DFT results

GGA-PBEsol run on TiNbGe2 (Cmmm) finished: lowest ω_opt(Γ) (< 0 if imaginary) = 34.93 1/cm
PET-MAD-S 1.6 (machine-learned potential) run on InGaAlN3 (Cm) finished: lowest ω_opt(Γ) (< 0 if imaginary) = 137.8 1/cm
MACE-MPA-0 (machine-learned potential) run on W3Mo2Si10 (Fmmm) finished: lowest ω_opt(Γ) (< 0 if imaginary) = 101.2 1/cm
PET-MAD-S 1.6+D3(BJ) (machine-learned potential) run on ordered Ga0.5Al0.5Te (P3m1) finished: lowest ω_opt(Γ) (< 0 if imaginary) = 12.38 1/cm
ADP (force field) run on ZrNb2 (Fmmm) (remark: doubtful: it relaxed to a cell whose proportions differ from the given one's by over 8%) finished: lowest ω_opt(Γ) (< 0 if imaginary) = 80.33 1/cm
MACE-MPA-0+D3(BJ) (machine-learned potential) run on BiSb3Se6 (Cm) finished: lowest ω_opt(Γ) (< 0 if imaginary) = 46.89 1/cm
GGA-PBEsol run on ordered In0.6Ga0.4Sb (C2) finished: lowest ω_opt(Γ) (< 0 if imaginary) = 51.23 1/cm
PET-OMAD-S (machine-learned potential) run on CdZn4Te5 (R3m) finished: lowest ω_opt(Γ) (< 0 if imaginary) = 26.70 1/cm
PET-MAD-S 1.6 (machine-learned potential) run on Al2CS (R3m) finished: lowest ω_opt(Γ) (< 0 if imaginary) = 152.3 1/cm
PET-OMAD-S+D3(BJ) (machine-learned potential) run on ordered Sb2Se1.5Te1.5 (C2/m) finished: lowest ω_opt(Γ) (< 0 if imaginary) = 39.13 1/cm
GGA-PBEsol run on Ge2NPO (Cc) finished: lowest ω_opt(Γ) (< 0 if imaginary) = 93.48 1/cm, mean clamped-ion dielectric constant = 6.622, long-wavelength index of refraction (isotropic average) = 2.573
GGA-PBEsol run on BaSrBi (I4/mmm) finished: lowest ω_opt(Γ) (< 0 if imaginary) = -102.4 1/cm
SevenNet-l3i5 (machine-learned potential) run on HfTiGe2Si2 (C2) finished: lowest ω_opt(Γ) (< 0 if imaginary) = 99.22 1/cm
PET-OMat-S+D3(BJ) (machine-learned potential) run on AgGaBr4 (C2/m) finished: lowest ω_opt(Γ) (< 0 if imaginary) = 41.47 1/cm
EAM (force field) run on CoCu2 (I4/mmm) finished: lowest ω_opt(Γ) (< 0 if imaginary) = 150.2 1/cm
SevenNet-0 (machine-learned potential) run on RuNiGeSi (P21/m) finished: lowest ω_opt(Γ) (< 0 if imaginary) = 83.44 1/cm